Computed values

amorphous InGaZnO_x (In/Ga/Zn molar ratio 1/3/6), O atom (bonded to 1 In, 1 Ga and 2 Zn; 2.77 Å from the defect) at interstitial H (charge +1; as a hydroxyl; nearest metals Zn at 2.5 Å, In at 2.5 Å, Zn at 2.8 Å, In at 2.8 Å and Zn at 2.8 Å)
functional: LAK on r2SCAN geometries
remark: such values missed their lab check; a learned potential made the glass
quadrupole coupling C_Q of ¹⁷O: 2.82 MHz

polar orthorhombic (Pca2_1) ZrO<sub>2</sub>, Sn on 6.25% of cation sites, uncompensated O vacancies on 3.12% of O sites, σ = 0, Zr<sub>30</sub>Sn<sub>2</sub>O<sub>62</sub> SQS (one configuration), monodomain, direction 1 = longest axis, direction 3 = +P defined from the fluorite structure
functional: HSE06
remark: not checked against measurements
piezoelectric constant e33: -1.07 C/m²
piezoelectric constant e31: -2.03 C/m²
piezoelectric constant e32: -1.88 C/m²
piezoelectric constant e15: -0.43 C/m²
piezoelectric constant e24: 0.60 C/m²

unsaturated bond on a Si atom bonded to three N atoms, close to the interface of Si<sub>3</sub>N<sub>4</sub> on the polar faces of Al<sub>0.25</sub>Ga<sub>0.75</sub>N, 5.1 Å into the amorphous Si3N4 from interface 2, the N face, (000-1), of Al0.25Ga0.75N against Si3N4, total charge 0, reaction: Si-H + HF → Si-F + H2
functional: HSE06
remark: one path at one site in one model; not checked against measurements
energy of the initial state relative to the neutral passivated site alone and HF in the gas: 0.24 eV
energy of the transition state relative to the neutral passivated site alone and HF in the gas: 1.97 eV
energy of the final state relative to the neutral passivated site alone and HF in the gas: 1.22 eV
reaction energy from separated reactants to separated products: -1.08 eV

CuAl<sub>2</sub> (copper dialuminide) in I4/mcm, tetragonal, (110) facet, outer planes as cut: Al/Al2/Al/Cu2 at depths of 0.0/1.4/2.7/3.5 Å, axes: 6.0 × 6.0 × 4.9 Å
functional: optB88-vdW//rev-vdW-DF2
remark: not checked against measurements
work function: 4.39 eV

bare W(110), reaction Hf(NMe2)4 → C8H23HfN4* + H* (by C-H scission; Hf(NMe2)4 = tetrakis(dimethylamido)hafnium) at a full inhibitor layer of 1,3-dimethylimidazol-2-ylidene (bound by IMe → C5H7N2* + ½ H2; 3.4 per nm²), 1.48 nm² cell
functional: r2SCAN+rVV10
remark: not checked against measurements
transition-state energy (relative to the separated reactants): 0.89 eV
activation barrier (from the adsorbed state): 1.64 eV
shift of the transition-state energy by the inhibitor (inhibited less uninhibited surface, each at its best site): 4.51 eV
reaction energy (from the separated reactants to the adsorbed products): 0.17 eV

θ-alumina in C2/m, monoclinic, nearest-neighbor Vac<sub>Al</sub>–Vac<sub>O</sub> pair, charge -2, spin 1/2, on the Al site with 4 O at a mean 1.77 Å and the O site with 3 Al at a mean 1.83 Å, about Cs symmetry, nucleus: O with 3 Al at 1.75 to 1.85 Å, 1.85 Å from the atom with the most spin, mean of 2 alike
functional: PBEsol on HSE06 geometries
isotropic ¹⁷O hyperfine coupling a: -37.8 MHz
axial ¹⁷O hyperfine coupling b (A∥ = a + 2b): -2.98 MHz
quadrupole coupling eQVzz/h of ¹⁷O: 3.86 MHz
net spin on the atom (in its Voronoi cell): 0.033 electrons

AlH<sub>3</sub>Cl(ads) → AlH<sub>3</sub>(ads) + Cl(ads) on the Mo(110) surface
functional: RPBE//rev-vdW-DF2
remark: a bond is so stretched that an adsorbate may be little more than its pieces
activation barrier from the adsorbed reactant: 0.55 eV

a-SiO<sub>2</sub> (4.1 OH/nm²), reaction O-H* + MoOCl4 → O-MoOCl3* + HCl at a full inhibitor layer of acetic acid (bound by AcOH + OH* → C2H3O2* + H2O; 3.4 per nm²), lateral cell area: 1.45 nm²
functional: r2SCAN+rVV10
remark: an unconfirmed saddle; one patch of a glass that a learned potential made; the slab has a lower form
Bader charge of the reacting O atom at the transition state: -1.41 e
Bader charge of the reacting H atom at the transition state: 0.52 e
Bader charge of the reacting Mo atom at the transition state: 2.47 e
Bader charge of the reacting Cl atom at the transition state: -0.53 e

wurtzite Ga<sub>0.75</sub>Sc<sub>0.25</sub>N alloyed with B at 8.33% of the cation sites, 0 GPa, Ga<sub>32</sub>Sc<sub>12</sub>B<sub>4</sub>N<sub>48</sub> quasirandom supercell, single configuration
functional: r2SCAN+rVV10
remark: not checked against measurements
lattice constant a: 3.247 Å
lattice constant c: 5.127 Å

wurtzite Ga<sub>0.75</sub>Sc<sub>0.25</sub>N alloyed with Al at 50% of the cation sites, unstressed single-domain crystal, disorder represented by a single Al<sub>24</sub>Sc<sub>12</sub>Ga<sub>12</sub>N<sub>48</sub> quasirandom cell
functional: r2SCAN
remark: not checked against measurements
piezoelectric constant e33: 1.92 C/m²
piezoelectric constant e31: -0.62 C/m²
piezoelectric constant e15: -0.26 C/m²
piezoelectric constant e31,f of a clamped film: -1.52 C/m²

aqueous conversion of [Bi(NH3)(H2O)7]³⁺ (dodecahedral, singlet) to [Bi(NH3)(H2O)5]³⁺ (pentagonal pyramidal, singlet), liquid water as the balancing species
functional: LC-ωPBE-D3(BJ)/SMD//B3LYP-D4 with no outer waters
remark: not checked against measurements
standard Gibbs energy change at 25 °C: 5.7 kJ/mol

amorphous InGaZnO_x (In/Ga/Zn molar ratio 1/4/1), Ga atom (bonded to 5 O; 3.49 Å from the defect) at an O vacancy holding one H (charge -1; as H on metal; the missing O was bonded to 1 In and 2 Ga; nearest metals Ga at 1.4 Å, In at 1.9 Å, Ga at 2.1 Å, In at 3.4 Å and Ga at 3.5 Å)
functional: LAK on r2SCAN geometries
remark: such values missed their lab check; a learned potential made the glass; metals trap two of the electrons, and in HSE06 such forms are almost never as stable as charge +1
quadrupole coupling C_Q of ⁷¹Ga: 10.9 MHz

wurtzite AlN co-doped with Zn (16.7% of cation sites) and Zr (16.7% of cation sites), unstressed single-domain crystal, disorder represented by a single Al<sub>32</sub>Zn<sub>8</sub>Zr<sub>8</sub>N<sub>48</sub> quasirandom cell
functional: HSE06
remark: the same calculation in r2SCAN+rVV10 missed its lab check
piezoelectric constant d33: 12.6 pm/V
piezoelectric constant d31: -4.8 pm/V
piezoelectric constant d15: -3.2 pm/V
piezoelectric constant d33,f of a clamped film (along c): 8.11 pm/V

cubic Y2O3 in Ia-3, Mo on Y's site, on the 8a site with 6 O neighbours at a mean 2.28 Å
functional: r2SCAN
distance from the Mo atom to its nearest neighbour, O (charge +1): 2.08 Å
displacement of the Mo atom from the lattice site (charge +1): 0.00 Å
distance from the Mo atom to its nearest neighbour, O (charge -1): 2.21 Å
displacement of the Mo atom from the lattice site (charge -1): 0.18 Å

[Pb(HPO<sub>4</sub>)(H<sub>2</sub>O)<sub>3</sub>] in aqueous solution, distorted pyramidal, with the ion at the apex, singlet, ligand bound by 1 phosphoryl O, protonated at phosphoryl O; ligand, in any protonation state: phosphate
functional: ωB97M-V/SMD//B3LYP-D4 with no outer waters
HOMO energy: -9.846 eV
LUMO energy (may be a diffuse state): 0.675 eV
continuum solvation energy: -233.5 kJ/mol
dipole moment: 16.69 D

Si2N2O in Cmc21, O on N's site, in its lowest form at each charge
functional: HSE06
remark: not checked against measurements
change in formation energy at a hydrostatic volume change of -1.5% (charge -1, Fermi level at the valence band top): 22 meV
change in formation energy at a hydrostatic volume change of +1.5% (charge -1, Fermi level at the valence band top): -18 meV
change in formation energy at -2% biaxial strain in the (001) plane (charge -1, Fermi level at the valence band top): 282 meV
change in formation energy at +2% biaxial strain in the (001) plane (charge -1, Fermi level at the valence band top): -271 meV
change in formation energy at -1% strain under uniaxial stress along [100] (charge -1, Fermi level at the valence band top): 44 meV
change in formation energy at +1% strain under uniaxial stress along [100] (charge -1, Fermi level at the valence band top): -51 meV

amorphous InGaZnO<sub>4</sub> quenched at 3 K/ps, O atom (bonded to 1 In and 2 Zn; 2.77 Å from the defect) at interstitial H (charge -1; as H on metal; nearest metals Zn at 1.8 Å, Zn at 2.0 Å, Ga at 2.0 Å, Ga at 2.8 Å and Zn at 3.1 Å)
functional: HSE06 on r2SCAN geometries
remark: such values missed their lab check; a learned potential made the glass; usually not the lowest form at this charge
quadrupole coupling C_Q of ¹⁷O: 1.33 MHz

O vacancy holding one H in amorphous In-Ga oxide (In:Ga = 2:1), sample of 16 electron-trapping sites, Fermi energy at the conduction band edge
functional: HSE06 (relaxed in HSE06)
remark: a learned potential made the glass; not checked against measurements
share of sites whose stable charge is +1: 100 %

Ge(100)-(2×1) with the dangling bond of each dimer atom saturated by H, band of the Ge-H stretch of GeH bonded to three Ge (one mode per cell) at the reacting site before the step Ge-H* + SiMe3(NMe2) → Ge-NMe2* + SiHMe3, lateral cell size 1.3 nm²
functional: PBEsol
harmonic wavenumber: 1997 cm-1

SiH<sub>3</sub>I adsorbed on RhSi(011) (MnP type, b < a < c setting) with Si termination
functional: rev-vdW-DF2
remark: a pose with a barely broken bond is lower; some starts fell apart, so it may be short-lived
zero-point energy change on adsorption: -0.03 eV
net Bader charge on the adsorbate: -0.04 e
work function change on adsorption (one adsorbate per 1.58 nm²): -0.17 eV
highest harmonic wavenumber of the adsorbate: 2148 cm-1

YCu<sub>2</sub>Sn<sub>2</sub> in P4/nmm, tetragonal, r2SCAN-optimized geometry
functional: PBEsol + Boltzmann transport with a constant mean free path
remark: not checked against measurements
transverse orbital magnetoresistance Δρ/ρ (averaged over three axes, with field times mean free path at 100 T nm): 4.6 %
transverse orbital magnetoresistance Δρ/ρ (averaged over three axes, with field times mean free path at 1000 T nm): 75 %
longitudinal orbital magnetoresistance Δρ/ρ (averaged over three axes, with field times mean free path at 100 T nm): 2.9 %
longitudinal orbital magnetoresistance Δρ/ρ (averaged over three axes, with field times mean free path at 1000 T nm): 33 %

gas-phase dissociative ionization e⁻ + InH2(SMe) → InH2⁺ + SMe + 2 e⁻
functional: ωB97M-V//ωB97X-D3(BJ)
remark: not checked against measurements
thermochemical threshold energy at 0 K: 9.76 eV

VN (vanadium nitride) in P-6m2, hexagonal, vacancy-mediated Co diffusion, substituting for N, as a complex with a vacant N site
functional: PBEsol on r2SCAN geometries
remark: not checked against measurements
solute-vacancy binding energy (positive if they attract): 1.10 eV

reaction SiH<sub>2</sub>I* → SiH<sub>2</sub>* + I* on Ru/Si-terminated CsCl-type RuSi(110)
functional: harmonic transition-state theory on RPBE//rev-vdW-DF2
remark: no saddle was found on the path
log10 of the forward rate constant in s⁻¹ (200 °C): 12.0
log10 of the forward rate constant in s⁻¹ (300 °C): 12.2
log10 of the forward rate constant in s⁻¹ (400 °C): 12.4
log10 of the backward rate constant in s⁻¹ (300 °C, per site at unit coverages): 11.5